* CsAg3Cl4 in Pm-3m: DFT-PBEsol (remark: doubtful: the cell and its end members may not have kept one structure) energy of mixing from CsCl and AgCl in the Fm-3m structure 265.5 meV/atom